| Formula | Case | Theory | Remark | Result |
|---|---|---|---|---|
| gaseous NHNH | 10 Pa in a N₂ background of 100 Pa | unimolecular rate theory on r2SCAN-D4//PBE0-D3(BJ) | the same calculation in ωB97M-V missed its lab check on main-group rates; faster routes may be missing | upper-limit log10 k_tot (k_tot in s⁻¹), single-step unimolecular dissociation, all channels, 100 °C -23.4; upper-limit log10 k_tot (k_tot in s⁻¹), single-step unimolecular dissociation, all channels, 200 °C -16.4; upper-limit log10 k_tot (k_tot in s⁻¹), single-step unimolecular dissociation, all channels, 300 °C -11.8; upper-limit log10 k_tot (k_tot in s⁻¹), single-step unimolecular dissociation, all channels, 400 °C -8.6; temperature where the upper bound to the summed rate of one-step unimolecular decomposition pathways equals 0.01 s⁻¹ 780 °C |
| single-layer GeSe with the SnS-type structure | uniform polarization reversal at fixed lattice | DFT-LDA | not checked against measurements | switching barrier Eb 19.87 meV per 4-atom cell |
| C-type Y₂O₃ | Au_Y defect, 24d site, 6-fold O coordination, mean distance 2.28 Å | r²SCAN | this charge state isn't settled | d_min(Au–O), q = +3 2.01 Å; Au displacement from the ideal lattice site, charge state +3 0.80 Å |
| bimolecular gas-phase insertion step SiH₂ + NbCl₅ → Nb(SiH₂Cl)Cl₄ | - | collision theory for hard spheres 5 Å across | not checked against measurements; no saddle was found, and the real rate may be far lower; one step's saddle wasn't found in DFT; may be far slower at low pressure | log10 of an upper bound on the high-pressure-limit rate coefficient in cm³ molecule⁻¹ s⁻¹ at 100 °C -9.4; log10 of an upper bound on the high-pressure-limit rate coefficient in cm³ molecule⁻¹ s⁻¹ at 200 °C -9.3; log10 of an upper bound on the high-pressure-limit rate coefficient in cm³ molecule⁻¹ s⁻¹ at 300 °C -9.3; log10 of an upper bound on the high-pressure-limit rate coefficient in cm³ molecule⁻¹ s⁻¹ at 400 °C -9.2 |